r2SCAN gives S substituting for O in LuScO2 (R-3m) (6.25% S) a lattice constant a of 3.489 Å, a lattice constant c of 18.63 Å, a mean distance from the doped site to its 4 nearest neighbours of 2.482 Å and a change in volume per atom of 3.196 %.
r2SCAN predicts that Ge substituting for Al in NiCu2Al (I4/mmm) (20% Ge) (remark: doubtful: the k-mesh, or the interpolation on it, may be too coarse) has a lattice constant a of 3.499 Å and a lattice constant c of 7.643 Å.
r2SCAN predicts that Al₂Cu₄HfSr (P-6m2) has a lattice constant a of 4.257 Å and a lattice constant c of 9.017 Å.
HSE06 gives Se_{N} in AgCNS (Pnnm) (with 12.5% selenium) a lattice constant a of 7.376 Å, a lattice constant b of 11.75 Å, a lattice constant c of 4.224 Å, a mean distance from the doped site to its nearest neighbour of 1.753 Å and a change in volume per atom of 3.652 %.
r2SCAN gives Ir₅Ru₄ (I4/mmm) a lattice constant a of 8.095 Å and a lattice constant c of 3.815 Å.
r2SCAN gives Zn_{Ga} (next to 1 As and 3 P) in Ga₂In₄P₃As₃ (Pm) (1 of 4 replaced) a lattice constant a of 7.139 Å, a lattice constant b of 4.120 Å, a lattice constant c of 10.21 Å, a mean distance from the doped site to its 4 nearest neighbours of 2.432 Å and a change in volume per atom of -0.600 %.
r2SCAN gives Zn_{Ga} in Ga₂InBa₅ (Fmmm) (1 of 8 replaced) a lattice constant a of 12.52 Å, a lattice constant b of 12.55 Å, a lattice constant c of 17.28 Å, a mean distance from the doped site to its nearest neighbour of 2.447 Å and a change in volume per atom of 0.194 %.
r2SCAN gives Zn substituting for Ni (site 3 of 5) in Ni12Sn3Bi (P4/mmm) (8.33% Zn) a lattice constant a of 3.766 Å, a mean distance from the doped site to its 12 nearest neighbours of 2.629 Å and a change in volume per atom of 2.053 %.